Calculated properties

Q: What does LDA give for a 5-layer stack of H-MoTe2 in AbA CaC AbA BcB CaC stacking (sites lettered from the bottom, anions in capitals) (remark: not checked against measurements; the LDA lacks long-range dispersion)?
A: The areal binding energy per interlayer interface is 13.63 meV/Å².

Task: estimate the optB86b-vdW result for a bilayer of α-In2Se3-type Ga2S3 (fourfold side down) on α-In2Se3-type Ga2S3 (fourfold side up) sliding from AcBbA BcCaB to AcBbA CaAbC stacking (sites lettered from the bottom, anions in capitals) (remark: not checked against measurements; this method probably binds layers somewhat too strongly).
Answer: interlayer adhesion energy 19.33 meV/Å²